Simulation summary

formula	space group	case	method	remark	result
GaInO4Zn	P2/m, monoclinic	substitutional Mn impurity at the Ga site (MnGa), Ga and Zn ordered in rows, charge +2, spin 1, about Cs symmetry, nucleus: In with 6 O at 2.15 to 2.34 Å, 3.61 Å from the atom with the most spin	r2SCAN on HSE06 geometries	-	indium-115 quadrupole coupling constant eQV_zz/h 222 MHz; Voronoi atomic spin population ρ 0.003 electrons
decomposition of surface-bound CH3CH2CH2CH2 to surface-bound CH3CH2CH2CH and hydrogen adatom on Pt(111)	-	-	harmonic transition-state theory on r2SCAN+rVV10//rev-vdW-DF2	the same calculation in rev-vdW-DF2 missed its lab check on barriers	log10 k_fwd (s⁻¹) at 200 °C 7.0; log10 k_fwd (s⁻¹) at 300 °C 8.1; log10 k_fwd (s⁻¹) at 400 °C 8.8; log10 of the backward rate constant in site⁻¹ s⁻¹ at 300 °C and unit coverages 6.1
alpha-Al2O3	R-3c	Cr on Al's site, charge 0, spin 3/2, about C3 symmetry	HSE	-	sum of Al atomic spin populations 0.03 electrons; sum of Cr atomic spin populations 2.82 electrons; sum of O atomic spin populations 0.15 electrons
hydroxylated α-cristobalite SiO2(101) with 4.9 single silanols per nm²	-	reaction O-SiMe3* + InMe3 → O-InMe2* + SiMe4 (inhibitor's displacement; following O-H* + SiMe3(NMe2) → O-SiMe3* + HNMe2; the grafted Si is bonded to one O of the surface), 1.63 nm² cell	r2SCAN+rVV10	-	d(In-O) of the new bond, product 2.12 angstrom
Mo(110) with a 0.5 ML p(2×1) O overlayer in threefold hollow sites	-	reaction HfCl4 → HfCl3* + Cl* (dissociative adsorption), 1.12 nm² cell	r2SCAN+rVV10	this method missed its lab check on barriers; a higher saddle may lie on the way; other bonds change too	activation barrier from the start of the path 0.02 eV; transition-state energy relative to the separated reactants -2.52 eV; reverse activation energy 0.29 eV
*CH2C(CH2)N → *CH2CN + *CH2 on NiSi(111) (Ni/Si-terminated, Si precoverage 13.0 nm⁻²)	-	1.16 nm² cell	RPBE//rev-vdW-DF2	the surface itself rearranges	ETS − EIS, with the adsorbed reactant as initial state 2.53 eV; reverse Ea relative to isolated adsorbed products 2.33 eV; coverage-induced shift of the transition-state energy from its clean-surface value, both relative to the gas phase 0.78 eV
reaction TiCpCl3* → TiCpCl2* + Cl* on Al-terminated Al3Ti(110)	-	-	rev-vdW-DF2	-	breaking Ti-Cl bond distance at the TS 3.10 angstrom; ν_imag of the transition state (magnitude, slab frozen) 79 cm^-1; net Bader charge of the adsorbate at the transition state -1.00 e; zero-point energy correction to the forward activation energy 0.00 eV
gas-phase reaction Sn(allyl)Me3 → SnMe3 + allyl	-	-	PBE0-D3(BJ)	not checked against measurements	BDE at 298 K 217.5 kJ/mol; entropy of reaction at 298 K and 1 bar 161 J/(mol K)
Cu2O	Pn-3m, cubic	H–vacancy complex (H_i–V_O), charge -1, atom: Cu with 1 H at 1.71 Å, 1 O at 2.00 Å and 3 Cu at 2.38 to 2.49 Å, 1.4 Å from the defect	r2SCAN ΔSCF	such values missed their lab check, which had only other elements	ΔEB(Cu 2p) relative to the perfect crystal -0.80 eV; initial-state contribution to the Cu 2p core-level shift relative to the perfect crystal -0.78 eV; ΔEB(Cu 2p) due to final-state effects (vs. the pristine host) -0.02 eV
product complex of the gas-phase ligand exchange Rh(acac)(cod) + Si2H6 → RhH(cod) + CH3C(O)CHC(CH3)OSiH2SiH3	-	singlet; acac: acetylacetonate, cod: 1,5-cyclooctadiene	ωB97X-D3(BJ)	-	silicon–oxygen distance for the bond that the reaction forms 1.70 angstrom; silicon-oxygen bond order from Mayer analysis for the bond that the reaction forms 0.94
gas-phase dissociative electron attachment e⁻ + TaCl2(NMe2) → TaCl2 + NMe2⁻	-	-	ωB97M-V//ωB97X-D3(BJ)	not checked against measurements; a ground state's spin is unsure; spin-contaminated	thermodynamic threshold energy at 0 K 3.64 eV
amorphous In-Ga-Zn oxide (In:Ga:Zn = 5:1:3)	-	O atom (bonded to 3 In and 1 Zn; 3.43 Å from the defect) at an O vacancy holding one H (charge +1; as H on metal; the missing O was bonded to 1 Ga and 2 Zn; nearest metals Ga at 1.9 Å, Zn at 2.0 Å, Zn at 2.3 Å, In at 3.0 Å and Ga at 3.4 Å)	r²SCAN	such values missed their lab check; a learned potential made the glass	¹⁷O quadrupole coupling constant (C_Q) 2.57 MHz; electric field gradient asymmetry parameter 0.75
hexagonal BN	-	substitutional O impurity at the N site (ON), with the pure elements as reservoirs	r2SCAN+rVV10 with HSE06 band edges	not checked against measurements	formation energy ΔEf with the Fermi level at the center of the bandgap -0.34 eV; equilibrium charge state for a mid-gap Fermi level 1 e
stack of SiO2 on the polar faces of 4H-SiC (model 4)	-	interface 1, the Si face, (0001), of 4H-SiC against SiO2	r²SCAN	one small model of the interface; the same calculation in HSE06 missed its lab check	valence band offset (VBM of 4H-SiC less that of amorphous SiO2) 2.11 eV; conduction band offset (CBM of amorphous SiO2 less that of 4H-SiC) 1.65 eV
interstitial F at the (103)[010] symmetric tilt grain boundary in C11b WSi2	-	one solute atom per 1.00 nm²	r²SCAN	not checked against measurements	Rice-Wang change in cleavage work per impurity atom (negative when embrittling), impurity at its minimum-energy site on either cleaved surface -5.04 eV; change in work of separation per area, solute in the most favourable surface site on either side of the fracture -0.81 J/m2; surface segregation energy from an interstitial site in bulk WSi2, solute at its most stable site on either fracture surface (negative if bound) -6.95 eV
Br atom transfer from adsorbed SiH3Br to the Si-terminated (112) surface of tetragonal MoSi2, leaving SiH3*	-	-	r2SCAN+rVV10//rev-vdW-DF2	not checked against measurements	ΔEr (each adsorbed species calculated separately) -1.34 eV
bare Ru(0001)	-	Cl atom (in C3H7Cl2Si; bonded to Si, and to Ru of the surface; one of 2 alike) of reacted Si(nPr)Cl3 (split into C3H7Cl2Si (on Ru) and Cl (on Ru)), coverage 0.99 per nm²	r2SCAN+rVV10	other products may be lower	length of the Cl–Si bond 2.21 angstrom; Cl–Ru bond length to the surface 2.53 angstrom; height along the surface normal, measured from the adsorbate-free slab's topmost heavy atom 2.5 angstrom
Co_6 on O-terminated TiN(111), O filling every site of the next N layer	-	lowest form found, unreacted with the surface	RPBE	the same calculation in r2SCAN+rVV10 missed its lab check; rests on an intact structure that is metastable against reacting with the surface; an idealized termination	dissociation energy into adsorbed 3-atom and 3-atom clusters 1.49 eV
a free-standing (011) film of 12 cation layers cut from polar orthorhombic (Pca21) HfO2	-	polar axis c, bare	PBEsol on r2SCAN+rVV10 geometries	not checked against measurements	energy of the uncleaved crystal above the bulk monoclinic phase (space group P21/c) 60.0 meV per cation
Ga/1H-TaS2 monolayer with one upper-face S monovacancy (one Ga atom, no substrate)	-	-	RPBE on rev-vdW-DF2 geometries	not checked against measurements	permeation barrier through the sheet from the upper side, relative to the adsorption site where the atom lands 3.54 eV; energy barrier for penetration through the sheet from below, measured from the landing site 3.72 eV
hydrogen interstitial defect in a-Ga-Zn-O, Ga/Zn = 1/1	-	mean over samples	HISS	a learned potential made the glass; the activation energy is too high, to judge by measurements	minimax barrier for long-range diffusion starting at the lowest-energy site, charge state +1 1.44 eV
a-Si3N4 surface bearing 4.3 NH2 groups and 4.3 NH groups per nm²	-	reaction N-H* + MoO2(acac)2 → N-MoO2(acac)* + Hacac (MoO2(acac)2 = bis(acetylacetonato)dioxomolybdenum) at a full inhibitor layer of acetic acid (bound by AcOH + NH2* → C2H3O2* + NH3; 4.3 per nm²), 1.16 nm² cell, gas at 10 Pa	transition-state theory on rev-vdW-DF2//r2SCAN+rVV10	not checked against measurements; an unconfirmed saddle; its edge-sharing tetrahedra may be unusually reactive; one patch of a glass that a learned potential made; the slab has a lower form; with estimated vibrations	log10 of the net rate per site in s⁻¹ at 150 °C, ignoring competing reactions -18.2; log10 of the net rate per site in s⁻¹ at 250 °C, ignoring competing reactions -15.5; log10 of the net rate per site in s⁻¹ at 350 °C, ignoring competing reactions -13.7
O vacancy with 2 added H atoms near the amorphous Al2O3/amorphous InGaZn4O7 interface	-	0.7 Å into the amorphous Al2O3 from interface 1	HSE	one site in one model; this method missed its lab check	isotropic O-17 hyperfine coupling constant of the atom with the largest spin density, charge state +1 -47.9 MHz
anatase cell of 16 TiO2 units with 2 of its O sites occupied by N and 1 left vacant	-	lowest arrangement found, stress-free, space group Pm, the ideal anatase cell's axes a ≤ b, single domain at 0 K and fixed strain	DFT-LDA	the same calculation in r2SCAN+rVV10 missed its lab check	mean static dielectric constant ε0 37.2; εa(0) 40.9; static dielectric tensor component εbb 45.1; static dielectric constant along c 25.6
organosilica glass (SiCOH) with equimolar CH3 and Si (model composition Si22C22O33H66)	-	reaction Si-O + H2O → Si-OH + H-O of one molecule with one Si-O bond, at one 1.63 Å bond picked as typical, with the attacked Si bonded to 3 O and 1 C, and the leaving O to 2 Si at an angle of 130° to the bond, in the product	r2SCAN+rVV10	the glass is a bond-switching model	QTAIM charge of the attacked Si center 3.15 e; partial charge (Bader) on the leaving O -1.47 e; net Bader charge on the reacting molecule's O -1.45 e; Bader charge on the transferred H atom 0.64 e
gas-phase reaction HfCl3(OtBu) → HfCl2(OtBu) + Cl	-	-	a collision-limit estimate on ωB97M(2)//PBE0-D3(BJ)	not checked against measurements	upper limit of log10 k∞ (k∞ in s⁻¹) at 200 °C -38.8; upper limit of log10 k∞ (k∞ in s⁻¹) at 300 °C -29.0; upper limit of log10 k∞ (k∞ in s⁻¹) at 400 °C -22.1
wurtzite GaN with Sb on 25% of the cation sites	-	stress-free, one quasi-random Ga36Sb12N48 cell	HSE	not checked against measurements; functionals disagree widely	thickness coupling coefficient kt² 0.1 %
Zn and Zr co-doped wurtzite GaN (25% and 25% of cation sites, respectively)	-	stress-free, one quasi-random Ga24Zn12Zr12N48 cell, lowest unconstrained path found for polarization reversal in 48 formula units	r2SCAN+rVV10	not checked against measurements	transition-state energy for polarization switching, relative to the initial polar state 71.4 meV per formula unit
AlNi	Pm-3m, cubic	unsupported 0.72-nm-thick nanosheet with (100) faces, made, 5 atomic layers, both faces Al-terminated, with 6.1 O atoms/nm² adsorbed in an ordered layer on the top face, 300 K, current along [011]	RPBE on rescaled r2SCAN geometries	not checked against measurements; for the clean film: a slightly lower magnetic state may exist	ballistic conductance normalised by that of the bare film for the same transport direction 0.693
gaseous GaH2(NiPr2)⁺	-	doublet, cation of: (diisopropylamido)dihydridogallium	ωB97X-D3(BJ)	-	zero-point energy EZP 5.684 eV
an isolated pair of neutral Li and Mg atoms	-	lowest electronic state found, head-on collision, by centre-of-mass energy	scalar-relativistic ωB97M-V	not checked against measurements	distance of closest approach at 1 eV 2.094 angstrom; distance of closest approach at 3 eV 1.687 angstrom; distance of closest approach at 10 eV 1.162 angstrom; distance of closest approach at 30 eV 0.829 angstrom; distance of closest approach at 100 eV 0.570 angstrom; distance of closest approach at 300 eV 0.3558 angstrom
native oxide of molybdenum, modeled as amorphous MoO3 with 4.1 OH per nm²	-	reaction O-H* + MoO2Cl2 → O-MoO2Cl* + HCl, 1.46 nm² cell, gas at 10 Pa	transition-state theory on rev-vdW-DF2//r2SCAN+rVV10	this method missed its lab check on sticking probabilities; an upper limit; from a constrained structure, not a true saddle; one patch of a glass that a learned potential made; with estimated vibrations	log10 of the net rate per site in s⁻¹ at 150 °C, ignoring competing reactions -3.4; log10 of the net rate per site in s⁻¹ at 250 °C, ignoring competing reactions -2.8; log10 of the net rate per site in s⁻¹ at 350 °C, ignoring competing reactions -2.4; log10 of the net rate per site in s⁻¹ at 450 °C, ignoring competing reactions -2.1